First-principles data

[DFT (PBE)] PbSrTi2O6 (P4/mmm) (remark: without LO-TO splitting): highest optical phonon frequency at Γ = 690 cm⁻¹
[PET-MAD-S 1.6+D3(BJ) (machine-learned potential)] Cd6SeSTe4 (C222) (remark: without LO-TO splitting): highest optical phonon frequency at Γ = 241 cm⁻¹
[PET-OMAD-S (machine-learned potential)] TaSi5Ge6 (Pmm2) (remark: without LO-TO splitting): highest optical phonon frequency at Γ = 390 cm⁻¹
[SevenNet-0 (machine-learned potential)] ordered CdSe0.5Te0.5 (P3m1) (remark: without LO-TO splitting): highest optical phonon frequency at Γ = 158 cm⁻¹